DFT results

compound, case, method, remark, result
bare W(110), "reaction ethanedithiol → S* + C2H4* + S* + H* + H* (in which further bonds part too; ethanedithiol = 1,2-ethanedithiol), 1.13 nm² cell", r2SCAN+rVV10, other bonds change too; the saddle covers only part of the step; the saddle may be that of another motion, d_TS(C–S) of the bond cleaved in the reaction 1.87 Å; lower limit on the imaginary-mode wavenumber at the TS 1023 1/cm
"layered hexagonal phase of GaN with a scandium cation fraction of 25%, constrained to stay flat", "epitaxial constraint: wurtzite-phase (0001), biaxial strain +3%, single quasirandom configuration, Ga36Sc12N48", r2SCAN+rVV10, -, "Q_Bader(Ga), mean 1.69 e; Q_Bader(Sc), mean 1.89 e; Q_Bader(N), mean -1.74 e"